Simulation summary

compound, space group, case, functional, remark, result
C49 zirconium disilicide, -, "Mn replacing Si (next to 2 Si and 6 Zr), 1 out of 36", r²SCAN, -, density of states N(E) averaged over approximately E_F ± 0.4 eV 0.226 states/eV per atom; DOS spin polarization near E_F 0.41 %; total spin magnetic moment of the cell 3.983 μB; highest spin magnetic moment among all atomic sites 3.635 μB
Cr2Ir, Fd-3m, "neutral Cr vacancy, supercell size: 24 atoms", HSE06, -, density of states N(E) averaged over approximately E_F ± 0.4 eV 0.470 states/eV per atom
TiPt3Si3Ge, Pm, "neutral Ge-on-Si antisite (next to 5 Pt, 2 Si and 1 Ti), supercell size: 32 atoms", HSE12s, -, density of states N(E) averaged over approximately E_F ± 0.4 eV 0.364 states/eV per atom
ScPt5Pd2, C2/m, -, PBEsol, -, density of states N(E) averaged over approximately E_F ± 0.4 eV 0.894 states/eV per atom
Ti3CoS6, R-3, "neutral Co-on-S antisite, supercell size: 30 atoms", r²SCAN, "doubtful: the cells may be in different spin or electronic states, so their differences needn't come from the stated change", density of states N(E) averaged over approximately E_F ± 0.4 eV 0.440 states/eV per atom
Sc3Ni2In4, P-6, -, rev-vdW-DF2, -, density of states N(E) averaged over approximately E_F ± 0.4 eV 0.448 states/eV per atom
PtAgF4, Fmmm, "Co substituting for Pt, 1 in 4", HSE06, doubtful: it relaxed to a cell whose proportions differ from the given one's by over 8%, density of states N(E) averaged over approximately E_F ± 0.4 eV 0.003 states/eV per atom; total spin magnetic moment of the cell 5 μB; highest spin magnetic moment among all atomic sites 1.828 μB
Nb6SnS8, P-3, -, HSE06, -, density of states N(E) averaged over approximately E_F ± 0.4 eV 0.133 states/eV per atom
Ni3Au2CuSn6, P-3m1, "neutral Cu-on-Sn antisite (site 2 of 3), supercell size: 36 atoms", HSE06, -, density of states N(E) averaged over approximately E_F ± 0.4 eV 0.353 states/eV per atom
MgPd2Zn, P4/mmm, -, LDA (VWN), -, density of states N(E) averaged over approximately E_F ± 0.4 eV 0.229 states/eV per atom
W3Si5C8, Pm, "neutral W vacancy (site 1 of 3), supercell size: 64 atoms", optB88-vdW, doubtful: the result may owe much to the strain of another method's geometry, density of states N(E) averaged over approximately E_F ± 0.4 eV 0.281 states/eV per atom
La2Pt3NiGa4, P-4m2, "neutral Ni-on-Pt antisite (4-fold site), supercell size: 30 atoms", WC, -, density of states N(E) averaged over approximately E_F ± 0.4 eV 0.702 states/eV per atom
Y3Sc5S8, R-3m, -, PBEsol, -, density of states N(E) averaged over approximately E_F ± 0.4 eV 0.496 states/eV per atom
Ba2SrCa, P4mm, -, r²SCAN, -, density of states N(E) averaged over approximately E_F ± 0.4 eV 1.319 states/eV per atom
InAuNiSn, P3m1, -, HISS, -, density of states N(E) averaged over approximately E_F ± 0.4 eV 0.344 states/eV per atom
Sr4Pd8Bi3Sb, Fmm2, -, r²SCAN, -, density of states N(E) averaged over approximately E_F ± 0.4 eV 0.440 states/eV per atom; mixing energy relative to SrPd2Bi and SrPd2Sb in the Pmmn structure 0.282 meV per atom
YNi3Zn2, Cmmm, -, r2SCAN+SOC, -, density of states N(E) averaged over approximately E_F ± 0.4 eV 0.587 states/eV per atom
PdAu7Ag4, P-1, "neutral Pd-on-Ag antisite (next to 3 Ag, 8 Au and 1 Pd), supercell size: 24 atoms", HSE06, -, density of states N(E) averaged over approximately E_F ± 0.4 eV 0.238 states/eV per atom
MnFe3Te4, P-43m, -, r²SCAN, not the ground state, density of states N(E) averaged over approximately E_F ± 0.4 eV 1.002 states/eV per atom; DOS spin polarization near E_F -35.84 %; highest spin magnetic moment among all atomic sites 3.917 μB
NaAuGe, Imm2, "neutral Ge vacancy, supercell size: 24 atoms", PBEsol, -, density of states N(E) averaged over approximately E_F ± 0.4 eV 0.310 states/eV per atom
LaZnSi, P63/mmc, "In replacing Si, 1 out of 12", LDA, -, density of states N(E) averaged over approximately E_F ± 0.4 eV 0.635 states/eV per atom
Ba2RhAgN, P4/mmm, -, optB88-vdW, -, density of states N(E) averaged over approximately E_F ± 0.4 eV 0.430 states/eV per atom; Voigt–Reuss–Hill shear modulus 28.76 GPa; VRH Young's modulus 74.18 GPa; elastic stiffness constant C11 95.58 GPa; elastic stiffness constant C12 21.25 GPa; elastic stiffness constant C13 26.83 GPa
Mg9LaGa3, P-1, -, PBEsol, -, density of states N(E) averaged over approximately E_F ± 0.4 eV 0.409 states/eV per atom
Y2VIr3, R-3m, "neutral Ir vacancy, supercell size: 24 atoms", r2SCAN+SOC, -, density of states N(E) averaged over approximately E_F ± 0.4 eV 0.595 states/eV per atom
HfTiC2, P4/nmm, "neutral C self-interstitial, supercell size: 32 atoms", r²SCAN, -, density of states N(E) averaged over approximately E_F ± 0.4 eV 0.174 states/eV per atom
NbW3S6Se2, P-6m2, "neutral W vacancy (site 2 of 2), supercell size: 36 atoms", HSE06, -, density of states N(E) averaged over approximately E_F ± 0.4 eV 0.193 states/eV per atom
WCr5, P-1, -, SCAN+rVV10, -, density of states N(E) averaged over approximately E_F ± 0.4 eV 0.667 states/eV per atom
Sr2Pt4Zn3Al, P-4m2, -, AM05, -, density of states N(E) averaged over approximately E_F ± 0.4 eV 0.348 states/eV per atom
Sn4S6SeTe, P3m1, "Sb substituting for Sn (site 4 of 4), 1 in 16", HSE06+D3(BJ), -, density of states N(E) averaged over approximately E_F ± 0.4 eV 0.107 states/eV per atom
Zr5Fe2Pd, I4/mcm, -, MS-B86bl, -, density of states N(E) averaged over approximately E_F ± 0.4 eV 0.925 states/eV per atom
Sr4Hf2Ti2O11, Pm, -, r2SCAN+D3(BJ)-ATM, -, density of states N(E) averaged over approximately E_F ± 0.4 eV 0.224 states/eV per atom
La2Ni2GeSi, P4mm, -, HSE06, -, density of states N(E) averaged over approximately E_F ± 0.4 eV 0.525 states/eV per atom